low-density amorphous InGaZnO4 (5.53 g/cm³), Zn atom (bonded to 4 O; 2.50 Å from the defect) at an O vacancy (charge 0; the missing O was bonded to 1 Ga and 2 Zn; nearest metals Zn at 1.7 Å, Ga at 1.9 Å, Zn at 2.5 Å, Zn at 3.3 Å and Ga at 3.8 Å) | r2SCAN (remark: not checked against measurements; a learned potential made the glass; it may ionize in a larger cell; with the core hole its sign may differ) | initial-state ΔBE(Zn 1s) vs. the Zn mean in the defect-free film 0.12 eV | initial-state contribution to the Zn 1s binding energy shift, referenced to the same atom with no defect present 0.49 eV